DFT results

C$_{20}$H$_{28}$N$_8$Na$_2$NiO$_6$ (P$\bar{1}$), (012) surface, top layer N (out of NH), then H (out of 3 H), C (out of C$_2$O), H (out of CNH), CN (out of C$_2$NH$_2$), H (out of CH), C (out of CH), CH$_2$ (out of C$_2$NH$_2$), OH, CN (out of CNH), CO (out of C$_2$O), 2 H (out of 3 H), Na, H (out of NH) and C by r²SCAN+rVV10 => perpendicular relaxation of the outermost nitrogen atoms away from the slab's central plane -3.18 angstrom
Ta-Fe-Ru compound TaFeRu$_2$ (Fm$\bar{3}$m), (110) surface, top layer TaFeRu$_2$, then TaFeRu$_2$ by r²SCAN => perpendicular relaxation of the outermost tantalum atoms away from the slab's central plane -0.06 angstrom, perpendicular relaxation of the outermost iron atoms away from the slab's central plane 0.05 angstrom, perpendicular relaxation of the outermost ruthenium atoms away from the slab's central plane -0.11 angstrom